Simulation summary

At the rigid-ion Morse (force field) level, zircon-type ZrSiO$_{4}$ ((110) in-plane biaxial strain of +2%) shows a strain energy of 9.212 meV atom⁻¹ and a direction-averaged in-plane stress σ$_{ip}$ (positive for tension) of 6.590 GPa. According to PBEsol, Cu2Al5 (R-3m) (+0.8% biaxial strain in the (0001) plane) has a calculated electronic band gap of 0.00 eV. At the PBEsol level, L12 FePt$_{3}$ (Pm$\bar{3}$m) (pressurized to 5 GPa) (remark: not the ground state) shows a calculated electronic band gap of 0.00 eV. According to PBEsol, MnFe$_{2}$Pb$_{3}$ (Cmmm) has a calculated electronic band gap of 0.00 eV.